{"formula": "HfO2(-111) (monoclinic, fluorinated, F coverage 18.3 nm⁻²)", "case": "surface Hf atom (bonded to 4 O and 4 F; 2.4 Å below the adsorbate-free surface's top heavy atom; one of 3 alike) beside intact adsorbed SiMe3(NMe2), adsorbate coverage of 0.76 per nm²", "xc": "HSE06 ΔSCF on r2SCAN+rVV10 geometries", "remark": "its lab check passed, but had no case like this; the surface is metastable, as it has a lower form; its calibration, in a metal, may not carry over; a bond of the surface opens; less sure for a transition metal in a compound", "hafnium 4f7/2 ionisation energy referred to the adsorbate-free surface's vacuum level after calibration against a single measured line [eV]": 24.81}